First-principles data

GeSi₆C₇ (#119) by PBEsol → bulk modulus B_0 217 GPa
MgMnC₂O₆ (#148), (10-10) biaxial strain, ε_∥ = -1.5%, ε_⊥ = 0 by PBEsol → magnetic moment 0.50 μB per atom